DFT results

Task: estimate the PBEsol result for Hf$_{3}$MoC$_{2}$Si$_{2}$ in P3m1.
Answer: density of states within about 0.4 eV of the Fermi level 0.300 states/eV per atom

Q: What does r²SCAN+rVV10 give for pyrite-type FeTe$_{2}$?
A: The density of states within about 0.4 eV of the Fermi level is 0.970 states/eV per atom.

Task: estimate the LDA result for WC-type ZrTe.
Answer: density of states within about 0.4 eV of the Fermi level 0.298 states/eV per atom

Q: What does r²SCAN give for an Ir dopant on a Co site (site 2 of 2) in Co$_{3}$Pd$_{5}$ intermetallic in P4/mmm (x_Ir = 16.7%)?
A: The density of states within about 0.4 eV of the Fermi level is 0.845 states/eV per atom, the spin polarisation near the Fermi level is -50.26 %, the net spin moment of the cell is 15.07 μB and the largest spin moment on one atom is 2.288 μB.

Q: What does HSE06 give for a neutral Sr vacancy defect in strontium ruthenium zinc phosphide SrRuZnP in P4/nmm (32 atoms per supercell)?
A: The density of states within about 0.4 eV of the Fermi level is 0.353 states/eV per atom.

Q: What does r²SCAN give for a neutral Ni vacancy defect (next to 4 Fe, 2 Ni, 2 Pd and 4 Pt) in Fe$_{3}$Pt$_{4}$PdNi$_{4}$ intermetallic in Pm (24 atoms per supercell)?
A: The density of states within about 0.4 eV of the Fermi level is 0.618 states/eV per atom, the spin polarisation near the Fermi level is -52.08 %, the net spin moment of the cell is 30.05 μB and the largest spin moment on one atom is 3.477 μB.

Q: What does PBEsol give for a neutral Rh vacancy (site 3 of 3) in La2Rh4Ga3Al in P-4m2 (30-atom cell)?
A: The density of states within about 0.4 eV of the Fermi level is 0.578 states/eV per atom.

Q: What does PBEsol give for Al substituting for Ga (site 2 of 3) in Y2IrPd3Ga4 in P-4m2 (1 in 12) (remark: doubtful: it relaxed to a cell whose proportions differ from the given one's by over 8%)?
A: The density of states within about 0.4 eV of the Fermi level is 0.544 states/eV per atom.

Q: What does PBEsol give for a P dopant on a N site (next to 1 Ti and 5 Zr) in zirconium titanium nitride Zr$_{3}$TiN$_{4}$ in I4/mmm (1-in-16 replacement)?
A: The density of states within about 0.4 eV of the Fermi level is 0.401 states/eV per atom.

Q: What does HISS give for a P dopant on a N site (next to 6 Zr) in hafnium zirconium nitride HfZr$_{3}$N$_{4}$ in P4/mmm (1-in-16 replacement)?
A: The density of states within about 0.4 eV of the Fermi level is 0.278 states/eV per atom.

Task: estimate the BEEF-vdW result for a Ga dopant on a Si site in plutonium silicide Pu$_{3}$Si$_{2}$ in P4/mbm (1-in-12 replacement).
Answer: density of states within about 0.4 eV of the Fermi level 2.772 states/eV per atom, spin polarisation near the Fermi level 77.43 %, net spin moment of the cell 102 μB and largest spin moment on one atom 5.470 μB

Q: What does HSE06 give for a Sn dopant on a Ge site (6-fold site) in lanthanum osmium germanide LaOsGe$_{3}$ in I4mm (x_Sn = 16.7%)?
A: The density of states within about 0.4 eV of the Fermi level is 0.299 states/eV per atom.

Task: estimate the r²SCAN+SOC result for Ti$_{2}$Rh$_{3}$Cu intermetallic in P-3m1.
Answer: density of states within about 0.4 eV of the Fermi level 0.383 states/eV per atom

Task: estimate the r²SCAN result for a Pb dopant on an Ag site in PtAg intermetallic in Pmmn (1-in-16 replacement).
Answer: density of states within about 0.4 eV of the Fermi level 0.418 states/eV per atom

Task: estimate the SOGGA11 result for the titanium indium nitride Ti$_{2}$In$_{2}$N in C2/m.
Answer: density of states within about 0.4 eV of the Fermi level 0.549 states/eV per atom

Q: What does HSE12s give for a neutral Au vacancy defect in Ca$_{2}$AuAg intermetallic in Fm-3m (32 atoms per supercell)?
A: The density of states within about 0.4 eV of the Fermi level is 0.571 states/eV per atom.

Task: estimate the HSE06 result for a neutral Pd-on-Ag antisite (site 1 of 3) in Pd$_{2}$Ag$_{5}$ intermetallic in C2/m (28 atoms per supercell).
Answer: density of states within about 0.4 eV of the Fermi level 0.211 states/eV per atom

Q: What does r²SCAN give for La$_{6}$PdIn$_{2}$ intermetallic in P-62m?
A: The density of states within about 0.4 eV of the Fermi level is 1.256 states/eV per atom.

Q: What does PBEsol give for a neutral Si vacancy (site 3 of 5) in SnSi5C2Ge4 in P1 (24-atom cell) (remark: doubtful: it relaxed to a cell whose proportions differ from the given one's by over 8%)?
A: The density of states within about 0.4 eV of the Fermi level is 0.228 states/eV per atom.

Q: What does HSE06 give for Cd substituting for Au (next to 3 In and 6 Lu) in LuAuIn in P31m (1 in 9)?
A: The density of states within about 0.4 eV of the Fermi level is 0.220 states/eV per atom.

Task: estimate the vdW-DF-cx result for a Ni dopant on a Pt site in iridium platinum germanide IrPtGe in F-43m (1-in-8 replacement).
Answer: density of states within about 0.4 eV of the Fermi level 0.358 states/eV per atom

Q: What does r²SCAN+SOC give for SrPtCuZn in R3m (remark: doubtful)?
A: The density of states within about 0.4 eV of the Fermi level is 0.354 states/eV per atom.

Task: estimate the r²SCAN result for V2FeGa in Ama2.
Answer: density of states within about 0.4 eV of the Fermi level 0.693 states/eV per atom

Q: What does r²SCAN+SOC give for a neutral Sc vacancy defect in yttrium scandium arsenide Y$_{2}$ScAs$_{2}$ in P4/mbm (30 atoms per supercell)?
A: The density of states within about 0.4 eV of the Fermi level is 0.621 states/eV per atom.

Task: estimate the HSE06 result for ScZr2Al3 in Imma.
Answer: density of states within about 0.4 eV of the Fermi level 0.566 states/eV per atom

Task: estimate the HSE06 result for the scandium titanium nitride Sc$_{3}$Ti$_{5}$N$_{8}$ in R-3m.
Answer: density of states within about 0.4 eV of the Fermi level 0.280 states/eV per atom

Q: What does PBEsol give for a neutral Al-on-Ge antisite in lanthanum aluminum germanide La$_{2}$AlGe$_{2}$ in P4/mbm (30 atoms per supercell)?
A: The density of states within about 0.4 eV of the Fermi level is 0.464 states/eV per atom.

Task: estimate the vdW-DF-C09 result for the lanthanum nickel gold antimonide La$_{2}$Ni$_{4}$AuSb$_{3}$ in P-4m2.
Answer: density of states within about 0.4 eV of the Fermi level 0.614 states/eV per atom

Task: estimate the LDA result for Zr$_{2}$Mo$_{6}$S$_{15}$Cl in P1.
Answer: density of states within about 0.4 eV of the Fermi level 0.272 states/eV per atom

Task: estimate the LDA result for a neutral Pd-on-Se antisite (3-fold site) in palladium selenide Pd$_{5}$Se$_{8}$ in I-4m2 (26 atoms per supercell).
Answer: density of states within about 0.4 eV of the Fermi level 0.476 states/eV per atom

Q: What does r²SCAN give for a neutral Ge vacancy defect (site 5 of 6) in tin germanide Sn$_{4}$Ge$_{3}$ in P1 (28 atoms per supercell)?
A: The density of states within about 0.4 eV of the Fermi level is 0.246 states/eV per atom.

Q: What does PBEsol give for a neutral Ir vacancy defect in yttrium iridium germanide YIrGe in Pnma (24 atoms per supercell)?
A: The density of states within about 0.4 eV of the Fermi level is 0.492 states/eV per atom.